First-principles data

Formula & Method & Remark & Result \\
\hline
substitutional Cl at one Se site next to a vacant Se site in the same Se plane of freestanding single-layer 2H-WSe$_{2}$ & dielectric-dependent range-separated hybrid r2SCAN & - & most stable charge with Fermi level in mid gap 0.00 e; highest stable charge 1 e; lowest stable charge -1 e \\
an adatom of Zr on free-standing monolayer 2H-MoS2 & r2SCAN+rVV10 & a further charge may be stable & most stable charge with Fermi level in mid gap 1 e \\
Mn on W's site beside an adatom of H in free-standing monolayer 2H-WS2 & r2SCAN+rVV10 & - & most stable charge with Fermi level in mid gap 0.00 e \\